crystal  case  method  remark  change in energy of the proposed path's highest point on going from the clean to the covered surface, both measured from the gas [eV]
N2O(ad) → N2(ad) + O(ad) on EtCp/Ir(111) (EtCp precoverage 1.9 × 10¹⁴ cm⁻²)  A = 1.61 nm²  r²SCAN+rVV10//rev-vdW-DF2  the same calculation in rev-vdW-DF2 missed its lab check on clean surfaces' barriers; no saddle was found on the path; the clean surface's cell may differ in width  -0.35
H2(ad) → 2 H(ad) on the dmbd-precovered Ru(10-15) surface, 1.8 dmbd per nm²  1.69 nm² cell, dmbd: 2,3-dimethylbutadiene  r²SCAN+rVV10//rev-vdW-DF2  the same calculation in rev-vdW-DF2 missed its lab check on clean surfaces' barriers; no saddle was found on the path; the clean surface's cell may differ in width  -0.01
SiH4* → SiH3* + H* step on a NiSi(111) slab with Ni/Si termination and 1.3 iPr-amd per nm² already adsorbed  1.54 nm² cell, iPr-amd: N,N'-diisopropylacetamidinate  RPBE//rev-vdW-DF2  no saddle was found on the path; the clean surface's cell may differ in width; the clean surface's value is doubtful; it binds differently on the clean surface  0.69